With HSE06, we obtain for the (10-3) surface of C14H10Li2O6 [P21/c, No. 14] (top layer H (out of C2H2O), then H (out of C2H2), C (out of C2H2O4), a half-occupied layer of C2H2, C, O (out of C2H2O), LiC, C2H2 (out of C2H2O), C4H4O4 (out of C6H6O4), C, C2HO (out of C2H2O) and LiC, from the bulk band edges) an ionization energy of 5.48 eV.

Calculations on the (001) surface of AgAl5Se8 [P-42m, No. 111] (top layer a half-occupied layer of Ag, then 2 Se, from the bulk band edges) with HSE06 yield an ionization energy of 5.64 eV.

Calculations on the (001) surface of Ti2Pd2InBi [I-42d, No. 122] (top layer a half-occupied layer of Pd, then Ti2InBi, from the bulk band edges) with r2SCAN yield an ionization energy of 4.26 eV.

With HSE06, we obtain for the (100) surface of Ba6ZrO8 [Fm-3m, No. 225] (top layer Ba2ZrO4, then O, from the bulk band edges) an ionization energy of 4.64 eV.

With r2SCAN, we obtain for the (001) surface of La2ZnIrO6 [P21/c, No. 14] (top layer 2 O, then ZnIr, from the bulk band edges) an ionization energy of 4.78 eV.

With r2SCAN+rVV10, we obtain for the (11-20) surface of CdIn4As4Se [R3m, No. 160] (top layer CdIn4As4Se, then CdIn4As4Se, from the bulk band edges) an ionization energy of 5.11 eV.

Calculations on the (110) surface of monoclinic wolframite-type CuWO4 [P2/c] (ending in O over O, from the bulk band edges) with HSE06 yield an ionization energy of 9.14 eV.

Calculations on the (10-10) surface of vacancy-ordered layered perovskite cesium bismuth bromide (top layer 2 Br, then CsBiBr, 2 Br and CsBiBr, from the bulk band edges) with HSE06 yield an ionization energy of 6.52 eV.

With HSE06, we obtain for the (001) surface of Sr3Zr2O7 [I4/mmm, No. 139] (top layer O, then Sr, from the bulk band edges) an ionization energy of 5.16 eV.

With r2SCAN, we obtain for the (010) surface of epsilon-bismuth oxide (top layer O, then Bi, from the bulk band edges) an ionization energy of 6.72 eV.

With HSE06, we obtain for the (110) surface of Cs2LiCo(CN)6 [Fm-3m] (ending in 2 N over 2 C, from the bulk band edges) an ionization energy of 9.18 eV.

Calculations on the (100) surface of Ti3SnO8 [P2] (ending in 2 O over 2 Ti, from the bulk band edges) with r2SCAN yield an ionization energy of 8.18 eV.

With HSE06, we obtain for the (121) surface of YCrS3 [Pnma, No. 62] (top layer S (out of 3 S), then 2 S (out of 3 S) and S, from the bulk band edges) an ionization energy of 6.52 eV.

Calculations on the (111) surface of RbY3F10 [Fm-3m] (ending in 3 F over 3 F and RbY3, from the bulk band edges) with HSE06 yield an ionization energy of 9.90 eV.

With HSE06, we obtain for the (110) surface of Cs3CdCl5 [I4/mcm, No. 140] (top layer Cs2Cl2, then CsCl2, from the bulk band edges) an ionization energy of 6.86 eV.

With HSE06, we obtain for the (10-1) surface of Ba2LaAg5S6 [C2/m, No. 12] (top layer Ag, then AgS, from the bulk band edges) an ionization energy of 5.21 eV.

With HSE06, we obtain for the (130) surface of BaLa2Te4 [Cmcm, No. 63] (top layer BaTe, then 2 Te, from the bulk band edges) an ionization energy of 5.01 eV.

With r2SCAN, we obtain for the (001) surface of CaScS2F [P4/nmm, No. 129] (top layer S, then Sc, from the bulk band edges) an ionization energy of 5.54 eV.

Calculations on the (001) surface of BaCuO2 [Cmcm] (ending in BaCuO2 over BaCuO2, pattern: 2 of 2 that end so, from the bulk band edges) with r2SCAN yield an ionization energy of 3.59 eV.

Calculations on the (100) surface of trirutile iron tellurate (top layer 3 O, then Fe2Te, from the bulk band edges) with HSE06 yield an ionization energy of 9.18 eV.

With r2SCAN+U, we obtain for the (100) surface of cubic perovskite rubidium nickel fluoride (top layer NiF2, then RbF, from the bulk band edges) an ionization energy of 7.79 eV.

Calculations on the (101) surface of CaMgGe [Pnma, No. 62] (top layer CaGe, then Ca, from the bulk band edges) with HSE06 yield an ionization energy of 2.91 eV.

With r2SCAN+U, we obtain for the (110) surface of Mg2Ni3O8 [C2/m, No. 12] (top layer O, then O and Mg, from the bulk band edges) an ionization energy of 7.26 eV.

With HSE06, we obtain for the (010) surface of BaCaMgSbAs [Cmc21, No. 36] (top layer Ba, then Sb, from the bulk band edges) an ionization energy of 3.16 eV.

With r2SCAN, we obtain for the (100) surface of sodalite-type Mg4P6N12S (top layer a half-occupied layer of P, then 2 Mg, from the bulk band edges) an ionization energy of 6.39 eV.

With HSE06, we obtain for the (10-10) surface of La3AuSiS7 [P63, No. 173] (top layer S, then S and La, from the bulk band edges) an ionization energy of 6.09 eV.

Calculations on the (201) surface of Sr6Sc2Al4O15 [C2] (ending in O (out of SrAlO) over SrAl (out of SrAlO) and O, from the bulk band edges) with HSE06 yield an ionization energy of 7.93 eV.

With r2SCAN+U, we obtain for the (10-10) surface of SrMoAsO6 [P312] (ending in As over 2 O, from the bulk band edges) an ionization energy of 5.71 eV.

Calculations on the (10-14) surface of RbTbSe2 [R-3m, No. 166] (top layer Se, then RbTb, from the bulk band edges) with HSE06 (remark: 4f levels left out) yield an ionization energy of 5.06 eV.

With HSE06, we obtain for the (110) surface of Bi2P4O13 [C2/c, No. 15] (top layer 2 O, then Bi2O4, from the bulk band edges) an ionization energy of 8.80 eV.

With r2SCAN, we obtain for the (11-20) surface of YBi2ScO6 [R3, No. 146] (top layer O, then O, O and YBi2Sc, from the bulk band edges) an ionization energy of 6.26 eV.

Calculations on the (110) surface of ScMoF6 [Fm-3m, No. 225] (top layer a half-occupied layer of F, then ScMoF2, from the bulk band edges) with HSE06 yield an ionization energy of 7.94 eV.